First-principles data

formula	symmetry	system	functional	n at 589 nm (HSE06, for ħω < direct E_g)	refractive-index anisotropy Δn at 589 nm from the HSE06 electronic structure (when below the direct energy gap)
BiThPaO6	Imm2, orthorhombic	wavelength: 589	HSE06 with independent particles, at 589 nm	2.29	0.040